{"formula": "ZrGeO4", "sg": "P-4m2, tetragonal", "case": "under 3 GPa", "xc": "DFT (PBEsol)", "lattice constant a [Å]": 3.420, "lattice constant c [Å]": 5.318, "density [g/cm³]": 6.081, "mean distance to the nearest neighbour [Å]": 1.946, "shortest distance from Ge to its first shell of neighbours [Å]": 1.914, "longest distance from Ge to its first shell of neighbours [Å]": 1.914}
{"formula": "Au2In3Sb", "sg": "R3m", "case": "-1% biaxial strain in the (0001) plane", "xc": "DFT (PBEsol)", "lattice constant a [Å]": 4.588, "lattice constant c [Å]": 23.44, "density [g/cm³]": 10.03, "mean distance to the nearest neighbour [Å]": 2.831, "shortest distance from Au to its first shell of neighbours [Å]": 2.818, "longest distance from Au to its first shell of neighbours [Å]": 2.995}
{"formula": "Pb2TiNbO6", "sg": "P4/mmm", "case": "-1.5% uniaxial strain along [110]", "xc": "DFT (PBEsol)", "lattice constant a [Å]": 3.973, "lattice constant c [Å]": 7.979, "density [g/cm³]": 8.589, "mean distance to the nearest neighbour [Å]": 2.128, "shortest distance from Pb to its first shell of neighbours [Å]": 2.712, "longest distance from Pb to its first shell of neighbours [Å]": 2.922}
{"formula": "Sn5MgO6", "sg": "P4mm, tetragonal", "case": "(001)-plane biaxial strain: +1.5%", "xc": "r²SCAN+D3(BJ)", "lattice constant a [Å]": 3.877, "lattice constant c [Å]": 14.03, "density [g/cm³]": 5.620, "mean distance to the nearest neighbour [Å]": 2.170, "shortest distance from Sn to its first shell of neighbours [Å]": 2.215, "longest distance from Sn to its first shell of neighbours [Å]": 2.260}
{"formula": "MoVS4", "sg": "P-6m2", "case": "+1% biaxial strain in the (0001) plane", "xc": "PBE+D3(BJ)", "lattice constant a [Å]": 3.175, "lattice constant c [Å]": 11.78, "density [g/cm³]": 4.445, "mean distance to the nearest neighbour [Å]": 2.377, "shortest distance from V to its first shell of neighbours [Å]": 2.351, "longest distance from V to its first shell of neighbours [Å]": 2.351}
{"formula": "ordered GaP0.75As0.25", "sg": "P-4m2, tetragonal", "case": "(001)-plane biaxial strain: -1.6%", "xc": "DFT-LDA", "lattice constant a [Å]": 3.795, "lattice constant c [Å]": 11.04, "density [g/cm³]": 4.669, "mean distance to the nearest neighbour [Å]": 2.338, "shortest distance from Ga to its first shell of neighbours [Å]": 2.330, "longest distance from Ga to its first shell of neighbours [Å]": 2.391}
{"formula": "Be4ReGa", "sg": "F-43m", "case": "+3% uniaxial strain along [111]", "xc": "DFT (PBEsol)", "lattice constant a [Å]": 6.185, "density [g/cm³]": 8.204, "mean distance to the nearest neighbour [Å]": 2.254, "shortest distance from Re to its first shell of neighbours [Å]": 2.521, "longest distance from Re to its first shell of neighbours [Å]": 2.686, "mean transverse strain [%]": -1.153}
{"formula": "SnF2", "sg": "P41212", "experimental value": "SnF2 (monoclinic, C2/c): density = 4.87 g/cm³ (single crystal)", "xc": "DFT (PBE)", "lattice constant a [Å]": 5.287, "lattice constant c [Å]": 8.584, "density [g/cm³]": 4.338, "mean distance to the nearest neighbour [Å]": 2.120, "shortest distance from Sn to its first shell of neighbours [Å]": 2.120, "longest distance from Sn to its first shell of neighbours [Å]": 2.367}
{"formula": "Ti2V8MnBi5", "sg": "I422", "xc": "DFT (PBE)", "lattice constant a [Å]": 10.43, "lattice constant c [Å]": 5.373}
{"formula": "MnNiP2S6", "sg": "C2, monoclinic", "case": "(001)-plane biaxial strain: -3.6%", "xc": "rev-vdW-DF2", "lattice constant a [Å]": 5.672, "lattice constant b [Å]": 9.834, "lattice constant c [Å]": 6.686, "density [g/cm³]": 3.410, "mean distance to the nearest neighbour [Å]": 2.110, "shortest distance from S to its first shell of neighbours [Å]": 2.024}
{"formula": "InGa4YN6", "sg": "P3m1, trigonal", "case": "(0001)-plane biaxial strain: -1.5%", "xc": "DFT (PBEsol)", "lattice constant a [Å]": 3.275, "lattice constant c [Å]": 16.50, "density [g/cm³]": 6.141, "mean distance to the nearest neighbour [Å]": 1.974, "shortest distance from Ga to its first shell of neighbours [Å]": 1.922, "longest distance from Ga to its first shell of neighbours [Å]": 1.994}
{"formula": "ordered W0.5Mo0.5S2", "sg": "P-6m2, hexagonal", "case": "uniaxially strained by +1% along [0001]", "xc": "r²SCAN+D3(BJ)", "lattice constant a [Å]": 3.168, "lattice constant c [Å]": 12.48, "density [g/cm³]": 6.246, "mean distance to the nearest neighbour [Å]": 2.403, "shortest distance from S to its first shell of neighbours [Å]": 2.401, "longest distance from S to its first shell of neighbours [Å]": 2.406}